Calculated properties

Calculations on an adlayer of CHC on Ru(0001) (1.02 nm² cell) with r2SCAN+rVV10//rev-vdW-DF2 (remark: at best metastable in rev-vdW-DF2; a forced packing, past saturation) yield a mean formation energy per adsorbate (10.8 per nm², against CH4(g) and H2(g)) of 3.73 eV.